{"formula": "Mn2NiMoO6", "sg": "R3", "case": "under 8 GPa pressure", "xc": "AM05", "mean density of states in a window of roughly ±0.2 eV centred on E_F [states/eV per atom]": 0.513, "spin polarization P close to the Fermi level [%]": -40.39, "maximum spin magnetic moment on a single atom [μB]": 3.864}
{"formula": "Ta3W3Ti2", "sg": "Immm", "case": "at 12 GPa", "xc": "r²SCAN+D3(BJ)-ATM", "mean density of states in a window of roughly ±0.2 eV centred on E_F [states/eV per atom]": 0.966}
{"formula": "LaAu6Si2", "sg": "P4/mmm", "case": "-1.6% equibiaxial strain in (001)", "xc": "HSE06", "mean density of states in a window of roughly ±0.2 eV centred on E_F [states/eV per atom]": 0.296, "average in-plane normal stress (+ tensile, − compressive) [GPa]": -0.859}
{"formula": "CuAl2-type dichromium boride", "case": "+2% equibiaxial strain in (001)", "xc": "WC", "mean density of states in a window of roughly ±0.2 eV centred on E_F [states/eV per atom]": 0.955}